gas-phase reaction CoCp2 + SiH(NH2)3 → CoHCp + Si(NH2)3(cyclo[CHCHCHCHCH]), second reactant: a molecular model of a hydride on nitride; surface modeled: silicon nitride
functional: transition-state theory with Eckart tunneling on PW6B95-D3(BJ)//ωB97X-D3(BJ)
remark: not checked against measurements; another of the model's groups binds in the highest saddle, which may lie too low; needs a change of spin, so may be far slower
log10 of the rate constant in cm³ molecule⁻¹ s⁻¹ (100 °C, quartet path, high-pressure limit): -29.6
log10 of the rate constant in cm³ molecule⁻¹ s⁻¹ (200 °C, quartet path, high-pressure limit): -26.6
log10 of the rate constant in cm³ molecule⁻¹ s⁻¹ (300 °C, quartet path, high-pressure limit): -24.6
log10 of the rate constant in cm³ molecule⁻¹ s⁻¹ (400 °C, quartet path, high-pressure limit): -23.3

amorphous In-Ga oxide (In:Ga = 1:1), O atom (bonded to 1 In and 2 Ga at 1.81 to 2.12 Å), defect-free, quenched sample 3
functional: HSE06 on r2SCAN geometries
remark: such values missed their lab check; a learned potential made the glass
quadrupole coupling C_Q of ¹⁷O: 5.05 MHz

gas-phase reaction SnMe3(NCO) → SnMe3 + NCO
functional: a collision-limit estimate on r2SCAN-D4//PBE0-D3(BJ)
remark: not checked against measurements
log10 of an upper bound on the high-pressure rate constant in s⁻¹ (200 °C): -25.3
log10 of an upper bound on the high-pressure rate constant in s⁻¹ (300 °C): -17.7
log10 of an upper bound on the high-pressure rate constant in s⁻¹ (400 °C): -12.4

OH-terminated amorphous Al2O3 (7.2 OH nm⁻²), WCl5 adsorbed on a full inhibitor layer of acetic acid (bound by AcOH + OH* → C2H3O2* + H2O; 5.4 per nm²), 1.11 nm² slab cell, gas phase at 10 Pa
functional: transition-state theory on rev-vdW-DF2//r2SCAN+rVV10
remark: not checked against measurements; one patch of a glass that a learned potential made; the reference layer relaxed to a lower form; the slab has a lower form; with estimated vibrations
log10 of the equilibrium fractional coverage by the intact molecule, ignoring reactions (400 °C): -7.1

BaPb3 [R-3m, No. 166], r2SCAN lattice parameters and atomic positions
functional: LAK
product ρλ of resistivity and mean free path (constant mean free path, along a): 34.3 ×10⁻¹⁶ Ω m²
product ρλ of resistivity and mean free path (constant mean free path, along c): 12.5 ×10⁻¹⁶ Ω m²
product ρλ of resistivity and mean free path (constant mean free path, from the conductivity's mean over directions): 21.7 ×10⁻¹⁶ Ω m²

Ir [Fm-3m, No. 225], impurity-diffusion jump of one palladium atom into a neighboring iridium vacancy, jump vector (0, 0.5, 0.5) in fractional coordinates, jump length 2.72 Å
functional: RPBE + a wind-force scattering model
remark: the same calculation in r2SCAN missed its lab check; the calculated sign isn't robust; its sign is often wrong in transition metals
electron-wind coefficient K, the wind's effective charge times the resistivity (negative if pushed along the electron flow) (current along the jump): -8 μΩ cm

dangling bond on an O atom bonded to two Al, near the interface between amorphous Al2O3 and 1L MoS2, 2.0 Å into the a-Al2O3 from interface 2
functional: HSE06+D3(BJ)
remark: one site in one model; this method missed its lab check
transition level above valence band of monolayer MoS2 (0/-1): 0.56 eV

a-SiCN:H with 39 at.% H (modeled as Si36N22C28H54), reaction Si-C + HF → Si-F + H-C of one molecule with one Si-C bond, at one 1.91 Å bond picked as typical, with the attacked Si bonded to 1 N and 3 C, and the leaving C to 4 Si at angles of 99°, 102° and 108° to the bond, at the transition state
functional: r2SCAN+rVV10
remark: the glass is a bond-switching model
imaginary wavenumber with the rest of the glass held still: 510 cm-1
distance from the attacked Si to the leaving C: 2.32 Å
distance from the attacked Si to the molecule's F: 2.11 Å
distance from the molecule's F to the transferred H: 1.25 Å
distance from the leaving C to the transferred H: 1.28 Å

gas-phase reaction SiH3(tBu) → SiH2 + isobutane
functional: CCSD(T)//PBE0-D3(BJ)
remark: the same calculation in ωB97M-V missed its lab check
activation enthalpy at 298 K (one step): 279.9 kJ/mol

gas-phase ion-pair formation e⁻ + acac → CH3CCHC(O)CH3⁺ + O⁻ + e⁻, parent molecule: the neutral radical of the acetylacetonato ligand
functional: CCSD(T)//ωB97X-D3(BJ)
remark: not checked against measurements
thermochemical threshold energy at 0 K: 11.51 eV

β-Ga2O3 [C2/m, No. 12], hydrogen–carbon complex (H_i–C_O), charge +3, at a 3-fold site of O, C1 but nearly Cs symmetry, local vibrational mode: the 3rd highest of 5, a bend or wag of H across its bond to C
functional: HSE06 at r2SCAN's lattice
harmonic wavenumber: 1363 cm-1

[Ti(C4H5NO4)(OH)2(H2O)] in water, distorted octahedral, singlet, ligand bound by 1 amine N and 2 carboxyl O; ligand, in any protonation state: iminodiacetate
functional: ωB97M-V/SMD//B3LYP-D4 with no outer waters
lowest Wiberg bond order from Ti to the ligand's carboxyl O: 0.51
highest Wiberg bond order from Ti to the ligand's carboxyl O: 0.59
Wiberg bond order from Ti to the ligand's amine N: 0.30
lowest Wiberg bond order from Ti to hydroxide: 1.05
highest Wiberg bond order from Ti to hydroxide: 1.06
Wiberg bond order from Ti to water: 0.33